Computed values

crystal, symmetry, system, functional, remark, result
gold copper antimonide AuCuSb, F4̄3m, -, optB88-vdW, -, volume 21.7 Å³ per atom
barium gold indium silicide Ba₂Au₄InSi₃, P4̄m2, -, HISS, without LO-TO splitting, top optical phonon 274 cm⁻¹
AsAl₃N₃Sb, Cm, constrained to the InAl₃N₃Sb lattice, r²SCAN+SOC, -, density of states within about 0.2 eV of the Fermi level 0.090 states/eV per atom
Nb₂MoRu intermetallic, P4/mmm, -, SCAN+rVV10, -, volume 16.0 Å³ per atom
Sc₂Rh₄GaAl intermetallic, P4/mmm, -, MACE-MPA-0 (machine-learned potential), without LO-TO splitting, top optical phonon 326 cm⁻¹
ordered ZnS₀.₅Se₀.₅, Cm, "Cm ordering, 61% unlike pairs", r2SCAN meta-GGA, -, density 4.760 g/cm³; mean distance to the nearest neighbour 2.364 Å; lattice constant a 20.29 Å; lattice constant b 3.909 Å; lattice constant c 6.767 Å; β of the conventional cell 109.4 °
BaMgCu, P4/nmm, +1% biaxial strain in the (001) plane, r2SCAN meta-GGA, -, strain normal to the (001) plane -1.968 %
scandium cobalt boride ScCo₃B₂, P6/mmm, shear strain of +1.5% between the [112̄0] and [0001] directions, DFT-LDA, -, density of states within about 0.2 eV of the Fermi level 0.505 states/eV per atom; energy relative to the unstrained cell 1.121 meV/atom; shear stress 2.478 GPa
indium gallium oxide InGaO₃, P6₁, -3% uniaxial strain parallel to [0001], r2SCAN meta-GGA, -, mean electron mass 0.33 electron masses
Ti2Mo5, C2/m, -, DFT (PBEsol), -, density of states within about 0.2 eV of the Fermi level 0.737 states/eV per atom
CO₂, Pbcn, -, rVV10, -, calculated band gap 6.25 eV
CsCl-type PdIn, -, +1.5% biaxial strain parallel to (111), LAK, doubtful, energy relative to the unstrained cell 3.125 meV/atom
Ge2Si5C5Sn2, R3m, -, DFT (PBEsol), -, volume 14.5 Å³ per atom
Si₄CSn₃, R3m, P = 3 GPa, r2SCAN meta-GGA, -, change in volume -3.875 %
Sr2Pt3LiSb4, P-4m2, -, PET-OMat-S (machine-learned potential), -, bulk modulus 71 GPa
MgCoSn intermetallic, P4/nmm, -, r2SCAN meta-GGA, -, density of states within about 0.2 eV of the Fermi level 0.489 states/eV per atom; spin polarisation near the Fermi level 11.90 %; largest spin moment on one atom 0.773 μB